the monoclinic potassium holmium double tungstate(1 1 0) surface (outermost layer O, subsurface 2 O, from the bulk band edges) was studied in HSE (remark: 4f levels left out), where its CBM depth below vacuum equals 2.87 eV.
Within r2SCAN+rVV10, the orthorhombic Ba3SiO(0 1 1) surface [Imma] (outermost layer half a layer of Ba, subsurface Si) is found to have a work function φ of 2.69 eV.
A Ba monovacancy in monoclinic RbBaScSi3O9 [P21/c] was studied in r2SCAN with HSE06 band edges (remark: further charges may be stable), where its zero-phonon transition energy for electron capture by the q = -1 defect equals 4.46 eV, its Franck-Condon shift dFC for capture of an electron by a center of charge -1 equals 1.37 eV, its average vibrational quantum for electron capture by a centre of charge -1 equals 77 meV, its lower bound to the Huang-Rhys S factor for electron capture at a centre in charge state -1 equals 17.8, its configuration-coordinate crossing-point barrier for electron capture by the -1 charge state equals 1.74 eV and its PL peak position for radiative electron capture by the -1 charge state equals 3.09 eV.
An O monovacancy in tetragonal BaCu2O2 [I41/amd] was studied in r2SCAN with HSE06 band edges (remark: further charges may be stable), where its emission bandwidth at room temperature for electron capture by a center of charge +1 equals 0.36 eV.
Within HSE, the tetragonal strontium nickel tungstate(0 0 1) surface [I4/m] (outermost layer Sr2O2, subsurface NiWO4, from the bulk band edges) is found to have an ionization energy of 5.01 eV.
Within HSE, the (001) surface of In2GeTe [I-42d] (ending in half a plane of In over GeTe, from the bulk band edges) is found to have an ionization energy of 4.66 eV.
The (01-15) surface of Sr3V2O8 [R-3m] (ending in O over 2 O) was studied in r²SCAN, where its surface formation energy equals 0.73 J/m^2.
Within HSE, a Mn atom occupying an Al lattice site in monoclinic AgAlGe2O6 [C2/c] (remark: further charges may be stable) is found to have a (+/0) charge transition level above the VBM of 0.05 eV, a (+/0) charge transition level below the CBM of 3.19 eV, a (0/-) charge transition level above the VBM of 1.68 eV and a (0/-) charge transition level below the CBM of 1.56 eV.
Interstitial P in zinc-blende GeSi [F-43m] (in the growth that favours it most) was studied in r2SCAN with HSE06 band edges, where its E_form (EF at midgap) equals 3.91 eV.
the tetragonal LaRuBN(1 1 0) surface [P4/nmm] (outermost layer half a layer of LaBN, subsurface Ru) was studied in r²SCAN, where its work function φ equals 2.88 eV.
Within HSE, a N atom occupying an O lattice site in monoclinic bismuth selenite [P21/c] (Wyckoff position 4e at (0.49, 0.03, 0.3)) is found to have a (+/0) charge transition level above the VBM of 0.61 eV, a (+/0) charge transition level below the CBM of 4.16 eV, a (0/-) charge transition level above the VBM of 1.49 eV and a (0/-) charge transition level below the CBM of 3.29 eV.
A Sn monovacancy in chalcopyrite zinc tin phosphide was studied in r2SCAN with HSE06 band edges (remark: further charges may be stable), where its emission bandwidth at room temperature for electron capture by a center of charge +1 equals 0.34 eV.
A H interstitial in rhombohedral NaErS2 [R-3m] (under the most favorable growth conditions for the defect) was studied in r2SCAN with HSE06 band edges, where its defect formation energy at the valence band maximum (q = +1) equals 0.14 eV and its defect formation energy at the valence band maximum (q = -1) equals 4.31 eV.
A Sb-on-Se antisite defect in monoclinic BaSb2Se4 [P21/c] (Wyckoff position 4e at (0.4, 0.08, 0.4)) was studied in r2SCAN+rVV10 with HSE06 band edges (remark: further charges may be stable), where its number of unpaired electrons per defect of charge +2 equals 1, its number of unpaired electrons per defect of charge +1 equals 0.00 and its number of unpaired electrons per defect of charge -1 equals 0.00.
Within r2SCAN with HSE06 band edges, an O monovacancy in tetragonal ordered Hf0.5Zr0.5O2 [P-4m2] (2g site at (0, 0.5, 0.2)) (remark: further charges may be stable) is found to have a (2+/0) charge transition level above the VBM of 4.61 eV and a (2+/0) charge transition level below the CBM of 1.35 eV.
The (311) surface of Sr2YbReO6 [Fm-3m] (ending in SrO (out of SrO2) over O) was studied in r²SCAN, where its work function φ equals 2.52 eV.